DFT results

crystal & space group & system & theory & result \\
\hline
CsAlS2 & C2/c & start: r²SCAN & G0W0 from r2SCAN & min. E_g^dir (G0W0, r2SCAN start) 5.71 eV; direct QP gap minus fundamental QP gap (G_0W_0 from r2SCAN) 0.02 eV \\
NaCuNb2O6 & C2/m & - & r²SCAN & net magnetic moment μ 0.0 μB per atom \\
Hf2Ti2MoSn3 & C2/m & - & r²SCAN & formation energy per atom -0.4 eV atom⁻¹ \\
LiSi5BO12 & C2221 & - & r²SCAN & mean atomic volume 19 Å3/atom \\
Ho2PtZn & Fm-3m & (110) surface & RPBE & RPBE molecular adsorption energy of N2 -0.24 eV \\
full-Heusler Ni2ZrGa (111) & - & ISPIN = 1 & PBE & γ_surf 1.8 J/m^2 \\
AcB4O6N & Pmn21 & - & r²SCAN & theoretical band-gap energy 5.0 eV \\
carbon-doped GaP with a dopant concentration of 10^18.5 cm⁻³, annealed at 500 °C after growth at 1000 °C, an anion share of 0.2 and a hydrogen pressure of 10^−2 bar & - & - & VASP (PBEsol) & log10 of the p-type carrier density in 1/cm³ 18.41; acceptor ionization energy E_A 0.0392 eV; supersaturation Δμ 0.676 eV \\